Simulation summary

a-InGaZnO4, O atom (bonded to 2 Ga and 1 Zn; 2.96 Å from the defect) at an O vacancy holding one H (charge -1; as H on metal; the missing O was bonded to 1 Ga and 2 Zn; nearest metals Zn at 1.9 Å, Ga at 2.0 Å, Zn at 2.1 Å, Ga at 2.6 Å and Zn at 2.9 Å)
functional: DFT-r2SCAN
remark: not checked against measurements; a learned potential made the glass; metals trap two of the electrons, and in HSE06 such forms are almost never as stable as charge +1; includes a lasting rearrangement of the glass; without the cell's charged background, about 0.2 eV higher per unit of positive charge; with the core hole its sign may differ
O 1s binding energy shift in the initial-state approximation, relative to the O mean in the pristine film: 0.05 eV
initial-state ΔBE(O 1s) vs. the same atom without the defect: 0.02 eV

non-crystalline In-Ga oxide of metal composition In:Ga = 1:1, O atom (bonded to 1 In and 2 Ga; 2.82 Å from the defect) at interstitial H (charge -1; as a hydroxyl; nearest metals Ga at 2.4 Å, Ga at 2.5 Å, In at 2.7 Å, In at 2.7 Å and Ga at 2.7 Å)
functional: LAK on r²SCAN geometries
remark: such values missed their lab check; a learned potential made the glass; metals trap two of the electrons, and in HSE06 such forms are almost never as stable as charge +1; includes a lasting rearrangement of the glass
¹⁷O quadrupolar coupling constant C_Q: 5.05 MHz

gas-phase dissociative electron attachment e⁻ + Mo(iPrCp)H → MoH⁻ + iPrCp
functional: B2GP-PLYP-D3(BJ)//ωB97X-D3(BJ)
remark: not checked against measurements; a ground state's spin is unsure; spin-contaminated
thermodynamic threshold energy at 0 K: 2.96 eV

Si(100)-(2×1) slab fully F-capped at the dimers, one F per dimer atom, etch step (*Si)2(*SiF)Si• + CH3F(g) → (*Si)2(*SiF)SiF + CH3(g) (the dangling bond taking F from CH3F), periodic surface cell, 1.18 nm² in area
functional: HSE06-D3(BJ)//r²SCAN+rVV10
remark: this method missed its lab check on barriers; a higher saddle may lie on the way; a lower path may exist; a structure isn't fully relaxed; its electronic state is in doubt; semilocal DFT tends to lower or remove radicals' barriers
forward activation barrier starting from the adsorbed reactant: 0.83 eV
transition-state energy relative to the separated reactants: 0.45 eV
E_a,rev (from the adsorbed products): 1.31 eV
largest cumulative energy rise from any state to a later one on the reaction and desorption pathway: 0.83 eV